PBEsol predicts that the 8-formula-unit BaTiO3 perovskite supercell with 4 Pb substituted for Ba (a single unstressed quasi-random cell) (remark: not checked against measurements) has an E − 0.5 E(perovskite BaTiO3) − 0.5 E(perovskite PbTiO3) of 10.3 meV per formula unit.